At the DFT-r2SCAN level, Zr substituting for Sc (4-fold site) in Sc8CS4 [R-3m] (12.5% Zr) shows an a-axis lattice constant of 7.048 Å, a c lattice constant of 17.24 Å, an average of the 4 shortest interatomic distances from the doping site of 2.544 Å and a relative change in volume per atom of -0.197 %. According to DFT-r2SCAN, Si replacing Ga (Si_Ga) (6-fold site) in Ca3Cu2Ga9 [Immm] (2.78% Si substitution) has an a-axis lattice constant of 4.247 Å, a b-axis length of 9.579 Å, a c lattice constant of 12.46 Å, an average of the 6 shortest interatomic distances from the doping site of 2.618 Å and a relative change in volume per atom of -0.086 %. According to DFT-r2SCAN, CsRu2P2 [I4/mmm] has an a-axis lattice constant of 4.032 Å, a c lattice constant of 14.11 Å, a ρ_calc of 5.747 g cm⁻³, a mean nearest-neighbour distance of 2.588 Å and an average distance d_avg from P to the 4 nearest atoms of 2.300 Å. At the DFT-r2SCAN level, Ir replacing Ru (Ir_Ru) in Ca6RuO8 [Fm-3m] (on 1 of 4 sublattice sites) shows an a-axis lattice constant of 9.426 Å, an average of the 6 shortest interatomic distances from the doping site of 2.151 Å and a relative change in volume per atom of 0.017 %.